First-principles data

Formula & Symmetry & Theory & Remark & Result \\
\hline
Cs$_{3}$Pm$_{3}$PuS$_{8}$ & R$\bar{3}$m & r²SCAN+rVV10 & - & μ$_{net}$ without 4f moments 0.00 μB per formula unit \\
Tl2Ho2USe6 & C2/m, monoclinic & r²SCAN+rVV10 & - & μ$_{net}$ without 4f moments 0.00 μB per formula unit \\
K$_{2}$TbPuTe$_{4}$ & P2/m & r²SCAN+rVV10 & - & μ$_{net}$ without 4f moments 0.00 μB per formula unit \\
NdCo9Ga4 & I4/mcm, tetragonal & DFT (r2SCAN) & - & μ$_{net}$ without 4f moments 13.75 μB per formula unit; magnetization μ₀M without 4f moments 0.86 T; spin polarization P at E$_{F}$ (%, excl. 4f moments) -39 \\
perovskite-type PrRh3B & - & DFT (r2SCAN) & - & μ$_{net}$ without 4f moments 0.62 μB per formula unit; magnetization μ₀M without 4f moments 0.094 T; spin polarization P at E$_{F}$ (%, excl. 4f moments) -20 \\
Sr$_{2}$TbRuO$_{6}$ & P2$_{1}$/c & DFT (r2SCAN) & - & μ$_{net}$ without 4f moments 0.00 μB per formula unit \\
Nd$_{2}$B$_{5}$ & C2/c & DFT (r2SCAN) & - & μ$_{net}$ without 4f moments 0.20 μB per formula unit; magnetization μ₀M without 4f moments 0.025 T; spin polarization P at E$_{F}$ (%, excl. 4f moments) 22 \\
SmUO$_{4}$ & R$\bar{3}$m & r²SCAN+U & - & μ$_{net}$ without 4f moments 0.00 μB per formula unit \\
ThCr2Si2-type PrCo2Si2 & - & DFT (r2SCAN) & - & μ$_{net}$ without 4f moments 0.00 μB per formula unit \\
double perovskite Ba$_{2}$TmRuO$_{6}$ & - & DFT (r2SCAN) & - & μ$_{net}$ without 4f moments 0.00 μB per formula unit \\
TmCoC & P42/mmc & DFT (r2SCAN) & - & μ$_{net}$ without 4f moments 0.00 μB per formula unit \\
Tl3Er3PaS8 & R-3m & r²SCAN+rVV10 & - & μ$_{net}$ without 4f moments 0.00 μB per formula unit \\
NdCoSi & P4/nmm & DFT (r2SCAN) & - & μ$_{net}$ without 4f moments 0.00 μB per formula unit \\
Tb3FeGaS7 & P63 & DFT (r2SCAN) & - & μ$_{net}$ without 4f moments 0.00 μB per formula unit \\
PmMnOSe$_{2}$ & P4/nmm & DFT (r2SCAN) & 4f levels left out & μ$_{net}$ without 4f moments 4 μB per formula unit; magnetization μ₀M without 4f moments 0.46 T; spin polarization P at E$_{F}$ (%, excl. 4f moments) 100 \\
Ba3NdRu2O9 & P63/m & DFT (r2SCAN) & - & μ$_{net}$ without 4f moments 0.00 μB per formula unit \\
C$_{6}$H$_{4}$CrErNO$_{6}$ & P2$_{1}$2$_{1}$2$_{1}$ & r²SCAN+rVV10 & - & μ$_{net}$ without 4f moments 0.00 μB per formula unit \\
TbMnB$_{4}$ & Pbam & DFT (r2SCAN) & - & μ$_{net}$ without 4f moments 0.00 μB per formula unit \\
Ho$_{6}$RhBi$_{2}$ & P$\bar{6}$2m & r²SCAN+rVV10 & - & μ$_{net}$ without 4f moments 3.13 μB per formula unit; magnetization μ₀M without 4f moments 0.15 T; spin polarization P at E$_{F}$ (%, excl. 4f moments) 6 \\
Tb$_{6}$Al$_{3}$Si & I4/mcm & DFT (r2SCAN) & - & μ$_{net}$ without 4f moments 0.52 μB per formula unit; magnetization μ₀M without 4f moments 0.023 T; spin polarization P at E$_{F}$ (%, excl. 4f moments) 10 \\
PrMnB$_{4}$ & Pbam & DFT (r2SCAN) & - & μ$_{net}$ without 4f moments 0.00 μB per formula unit \\
NdYBr$_{5}$ & P2$_{1}$/m & r²SCAN+rVV10 & - & μ$_{net}$ without 4f moments 0.00 μB per formula unit \\
LaPmBr5 & P21/m & r²SCAN+rVV10 & - & μ$_{net}$ without 4f moments 0.00 μB per formula unit \\
3R-Pr$_{5}$Ni$_{19}$ & - & DFT (r2SCAN) & - & μ$_{net}$ without 4f moments 5.05 μB per formula unit; magnetization μ₀M without 4f moments 0.17 T; spin polarization P at E$_{F}$ (%, excl. 4f moments) -36 \\
NdCo9Si4 & I4/mcm & DFT (r2SCAN) & - & μ$_{net}$ without 4f moments 10.12 μB per formula unit; magnetization μ₀M without 4f moments 0.69 T; spin polarization P at E$_{F}$ (%, excl. 4f moments) 47 \\
Sr2NdCu2GaO7 & Ima2 & r²SCAN+U & - & μ$_{net}$ without 4f moments 0.00 μB per formula unit \\
Ho$_{3}$ReB$_{7}$ & Cmcm & DFT (r2SCAN) & - & μ$_{net}$ without 4f moments 0.24 μB per formula unit; magnetization μ₀M without 4f moments 0.022 T; spin polarization P at E$_{F}$ (%, excl. 4f moments) -49 \\
CsEr$_{6}$CI$_{12}$ & R$\bar{3}$ & r²SCAN+rVV10 & - & μ$_{net}$ without 4f moments 0.00 μB per formula unit \\
Pb$_{2}$TbUS$_{6}$ & R3 & r²SCAN+rVV10 & - & μ$_{net}$ without 4f moments 0.00 μB per formula unit \\
PrCr$_{2}$Si$_{2}$C & P4/mmm & DFT (r2SCAN) & - & μ$_{net}$ without 4f moments 0.00 μB per formula unit \\
TbCoH$_{4}$ & Cmcm & DFT (r2SCAN) & - & μ$_{net}$ without 4f moments 0.00 μB per formula unit \\
TmRuF$_{7}$ & P2$_{1}$/m & DFT (r2SCAN) & - & μ$_{net}$ without 4f moments 0.00 μB per formula unit \\